the [Pt(C2H8N2)(OH)(H2O)]⁺ cation in water (square planar, singlet, ligand bound by 2 amine N; ligand, in any protonation state: ethylenediamine) was studied in ωB97M-V/SMD//B3LYP-D4 with 12 explicit outer waters, where its sum of IAO charges on the outer-shell water molecules equals 0.12 e.
[Mn(C3H2O4)2(H2O)2]²⁻(aq) (octahedral, sextet, ligand bound by 4 carboxyl O; ligand, in any protonation state: malonate) was studied in ωB97M-V/SMD//B3LYP-D4 with 12 explicit outer waters, where its sum of IAO charges on the outer-shell water molecules equals -0.49 e.